DFT results

TiAgCuAl(110) surface [P4mm], 6.0 Å thick film / DFT (r2SCAN) / computed bandgap energy: 0.0 eV
TiRuAgAl(100) surface [I-4m2], 3.7 Å thick film / AM05 (remark: doubtful) / D(E) averaged from about 0.2 eV below to about 0.2 eV above E_F: 0.502 states/eV per atom